Calculated properties

* monoclinic Al2InSb3 [Cc, monoclinic], Sb_i defect: r2SCAN+rVV10 with HSE06 band edges (remark: further charges may be stable) zero phonon line (electron capture at charge 0) 0.94 eV, relaxation energy (electron capture at charge 0) 0.13 eV, mean phonon energy (electron capture at charge 0) 23 meV, lower bound on the Huang Rhys factor (electron capture at charge 0) 5.5, classical barrier to nonradiative capture (electron capture at charge 0) 1.28 eV, emission peak if radiative (electron capture at charge 0) 0.81 eV
* MgHgO2 [R-3m], Fe on Mg's site: r2SCAN with HSE06 band edges zero phonon line (hole capture at charge 0) 2.63 eV, relaxation energy (hole capture at charge 0) 0.20 eV, emission peak if radiative (hole capture at charge 0) 2.43 eV, emission width at 300 K (hole capture at charge 0) 0.24 eV